{"formula": "ordered Ga0.75Al0.25P", "sg": "#215", "case": "Pt at the Al position (PtAl), an ordered alloy", "xc": "r2SCAN", "remark": "this charge state isn't settled", "platinum Bader net charge at a total defect charge of +1 [e]": -0.25, "platinum Bader net charge at a total defect charge of 0 [e]": -0.26, "platinum Bader net charge at a total defect charge of -1 [e]": -0.34}
{"formula": "Al7BN8", "sg": "Cm", "case": "Pt on Al's site, an ordered alloy, on the 4b site with 4 N neighbours at a mean 1.90 Å", "xc": "r2SCAN", "remark": "this charge state isn't settled", "platinum Bader net charge at a total defect charge of +3 [e]": 1.10}